Calculated properties

With our DFT code (PBE) with saddles, we obtain for Zr-doped Cu (0.18% Zr, grain size d = 80 nm, Σ5(310) GBs) an intragranular solute content Xg of 0.036 at%, a ΔE (segregation) of -1.63 eV and a common logarithm of the failure time tf in hours of 6.35.
With r2SCAN, we obtain for Sr₂MgTeO₆ (C2/m) a net magnetic moment μ of 0.00 μ_B/atom.
Calculations on YGaI (P-3m1) with vdW-DF3-opt2 yield a calculated bandgap of 0.00 eV.
With RPBE with the computational hydrogen electrode, we obtain for Cu3Rh/Co/Rh(111) at −2% strain an overpotential for HER of 0.14 V.
With r2SCAN, we obtain for a (0 0 1)-oriented surface of AcOsSi (P4/nmm) an electron work function of 2.25 eV.
Calculations on a neutral oxygen-site vacancy in Mn₂FeNbO₆ (R3) (μ_O at the O-rich limit) with r²SCAN+U yield a defect formation energy of 4.18 eV.
Calculations on Au₂IBr (Cmme) with r²SCAN+rVV10 yield a ΔHf of -0.07 eV/atom.
With our DFT code (PBE), we obtain for the Σ5(310) grain boundary in aluminum with co-segregated cobalt and nickel a grain boundary energy of -0.040 J/m², a GB segregation energy of -0.424 eV per solute and a GB expansion of 1.03 Å.
Calculations on CuMo₆S₈ (P1) with r2SCAN yield a ρ_calc of 5.54 g cm⁻³, an E_compound − E_competing phases of 37 meV per atom, an E_coh of 4.83 eV/atom and a Fermi-level density of states of 0.60 per eV per atom.
Calculations on Ta₈Nb₂Hg₄C₅ (P-3m1) (face: (0 1 6)) with r2SCAN yield a proportion of the equilibrium crystal habit covered by {016} faces of 22 %.
Calculations on a (2 0 1)-oriented surface of La₂Ni₂Cd (P4/mbm) (NSP calculation) with r²SCAN+rVV10 yield a surface energy per unit area of 1.08 J/m².
With band alignment in G0W0 (on r²SCAN's bands), we obtain for a (0 1 0)-oriented surface of YO(NO₃) (Pcca) a G0W0 ionization potential of 9.56 eV and a one-shot GW electron affinity at the most stable facet of 3.78 eV.
With rev-vdW-DF2, we obtain for Sr₂IrI₂ (P-3m1) a ΔHf of -0.68 eV/atom.
With r²SCAN+rVV10, we obtain for a (1 1 1)-oriented surface of cubic AlF₃ a surface energy per unit area of 1.25 J/m².
With r²SCAN+rVV10, we obtain for Rb₂SnO₂ (P2₁/c) a ΔHf of -1.53 eV/atom.
Calculations on a (0001)-oriented surface of CsPd₃Bi₂ (P-3m1) (another termination) with r²SCAN+rVV10 yield a surface energy per unit area of 0.51 J/m².
Calculations on Ag2IBr (Fd-3m) with r²SCAN+rVV10 yield a net magnetic moment μ of 0.00 μ_B/atom.
Calculations on Ca2SiSe4 (Pnma) with r2SCAN yield a calculated smallest direct band-gap energy Eg,dir of 2.88 eV.
With VASP (PBE, initial state), we obtain for H–Si–O–Si(O)–OCH₃ surface dimer (ε = +2%) an O 1s BE shift of -0.39 eV, a Si(2p) core-electron binding energy shift at the left atom of 0.40 eV and a shift in 2p binding energy of the Si atom on the right of 0.73 eV.
With r²SCAN+rVV10, against HSE06's band edges, we obtain for a sulfur atom occupying a chlorine lattice site in gamma-CsPbCl₃ a depth of the deepest CTL from the closest band edge of 1.03 eV, a donor ionisation energy (EC − ED) of 3.14 eV and an acceptor energy level EA measured from the top of the valence band of 1.03 eV.
With r2SCAN, we obtain for TiCoGa5 (Cmmm) a ρ_calc of 7.16 g cm⁻³, an E_compound − E_competing phases of 120 meV per atom, an E_coh of 3.57 eV/atom and a Fermi-level density of states of 0.42 per eV per atom.
With r2SCAN, we obtain for PrZrGe (I4/mmm) a V/N of 25.2 Å³/atom.
With our DFT code (PBE-D3), we obtain for Zn ZIF with CH3 at position 2 and H at 4 and 5 a bulk modulus B (isotropic strain) of 8.52 GPa, a relative static permittivity εr(0) of 2.08 and a largest cavity diameter of 11.4 Å.
Calculations on ErRhGe (Pnma) with r2SCAN yield a ρ_calc of 10.43 g cm⁻³, an E_compound − E_competing phases of -32 meV per atom and a Fermi-level density of states of 0.37 per eV per atom.